Simulation summary

Calculations on the (101̄0) facet of Al₂Ti [P6₃/mmc] (film 4.4 angstroms in thickness) with r2SCAN+rVV10 yield a workfunction of 4.16 eV.

Calculations on the (100) facet of InMg₆Ba₂ [C2/m] (film 15.9 angstroms in thickness) with optB88-vdW yield a workfunction of 2.71 eV.